compound	symmetry	functional	remark	E$_{form}$ [eV/atom]
intermetallic LaPt$_{2}$Zn$_{2}$	P4/mmm	PBEsol+SOC	doubtful: it includes the strain energy of another functional's geometry	-0.74
intermetallic Zr$_{6}$ZnSn	Pm$\bar{3}$	r²SCAN	-	-0.26